1. 4H-silicon carbide, Ni(Si), 4H polytype, charge +1, spin 1/2, on the hexagonal site of Si, about Cs symmetry, nucleus: C with 4 Si at 1.88 to 1.89 Å, 4.74 Å from the atom with the most spin, mean of 2 alike: HSE06 principal ¹³C hyperfine value (smallest in size) 5.54 MHz, principal ¹³C hyperfine value (middle in size) 5.60 MHz, principal ¹³C hyperfine value (largest in size) 11.0 MHz, core-polarization part of the isotropic ¹³C hyperfine coupling -1.58 MHz
2. amorphous In-Ga oxide (In:Ga = 1:1), In atom (with a share of the trapped electrons; neighbours O at 2.06, 2.11 and 2.17 Å; nearest metal In at 2.70 Å; 5.11 Å from the defect) at interstitial H (charge -1; as a hydroxyl; nearest metals In at 2.6 Å, In at 2.7 Å, Ga at 2.8 Å, In at 2.8 Å and In at 3.0 Å): LAK ΔSCF on r2SCAN geometries (remark: not checked against measurements; a learned potential made the glass; the structure isn't a minimum in HSE06; metals trap two of the electrons, and in HSE06 such forms are almost never as stable as charge +1; includes a lasting rearrangement of the glass; without the cell's charged background, about 0.2 eV higher per unit of positive charge) core-level In 3d binding-energy shift (relative to its element's mean in the defect-free film) -1.04 eV
3. gas-phase dissociation Ru(CNMe) → Ru + CNMe, CNMe: methyl isocyanide: B2GP-PLYP-D3(BJ)//ωB97X-D3(BJ) (remark: not checked against measurements; an atom's spin-orbit lowering may be too small) bond dissociation energy at 0 K 1.99 eV
4. the gas-phase dissociation W(CO)4(SMe2) → W(CO)4 + Me2S: ωB97M-V//ωB97X-D3(BJ) (remark: not checked against measurements) bond dissociation energy at 0 K 1.68 eV
5. F + As system (two neutral atoms in free space), lowest-energy state found, zero impact parameter, as a function of c.m. collision energy: scalar-relativistic MP2 (remark: not checked against measurements) distance of closest approach (at 1000 eV) 0.4193 Å
6. monoclinic (P21/c) Hf0.25Zr0.75O2 with Ca on 3.12% of the cation sites and compensating vacancies on 1.56% of the O sites, stress-free, one quasi-random Zr24Hf7CaO63 cell: LDA (remark: not checked against measurements) mean optical permittivity 5.15
7. diamond cubic silicon, Pt(Si)–Al(Si) pair, charge -1, atom: Si with 3 Si at 2.31 to 2.36 Å and 1 Pt at 2.33 Å, 2.3 Å from the defect: HSE06 ΔSCF on r2SCAN geometries (remark: such values missed their lab check; the ground state's spin is unsure; one k-point can split like atoms by about 0.3 eV; the frozen core may make Si's shifts 10 to 20% too large) core-level Si 2p binding-energy shift (relative to the perfect crystal) -0.90 eV
8. amorphous phase of In-Ga-Zn-O with 2:1:1 cation stoichiometry, O atom (bonded to 2 In and 1 Ga; 3.00 Å from the defect) at an O vacancy holding one H (charge +1; as H on metal; the missing O was bonded to 1 In and 2 Ga; nearest metals In at 1.9 Å, Ga at 2.4 Å, Ga at 2.7 Å, Zn at 3.2 Å and Zn at 3.3 Å): r²SCAN (remark: not checked against measurements; a learned potential made the glass; without the cell's charged background, about 0.2 eV higher per unit of positive charge; with the core hole its sign may differ) initial-state O 1s binding-energy shift (relative to its element's mean in the defect-free film) 0.32 eV, initial-state O 1s binding-energy shift (relative to the same atom without the defect) 0.01 eV
9. TiN [Fm-3m], dissolved Fe, rich limits set by the pure elements or spontaneous vacancies, ignoring other compounds: RPBE on r2SCAN geometries (remark: the same calculation in r2SCAN missed its lab check) equilibrium activation energy of diffusion by Ti vacancies, from its most stable site (Ti-rich) 4.50 eV, equilibrium activation energy of diffusion by N vacancies, from its most stable site (Ti-rich) 3.34 eV, equilibrium activation energy of diffusion by Ti vacancies, from its most stable site (N-rich) 2.74 eV, equilibrium activation energy of diffusion by N vacancies, from its most stable site (N-rich) 8.63 eV
10. monoclinic hafnium oxide [No. 14], B(i), overall spin moment 0 μB when the defect charge is +1, 1 μB when it is 0: DD-r2SCAN (remark: one charge is never the lowest (negative U); the host also self-traps holes; such values missed their lab check) emission width at 0 K (hole capture at charge 0) 0.65 eV
11. gas-phase dissociative ionization e⁻ + Al(NMe2) → Al + NMe2⁺ + 2 e⁻: ωB97M-V//ωB97X-D3(BJ) (remark: not checked against measurements; a ground state's spin is unsure; the ion is taken intact, though it has a lower isomer) thermochemical threshold energy at 0 K 12.62 eV
12. T2-phase Ta5GeB2, structure optimized with r2SCAN: LAK + Boltzmann transport with a constant mean free path (remark: the same calculation in r2SCAN missed its lab check) apparent carrier density from the size of the mean Hall coefficient at 295 K 1.38 ×10²² cm⁻³, Hall mobility at 295 K per nm of mean free path 2.36 cm²/(V s)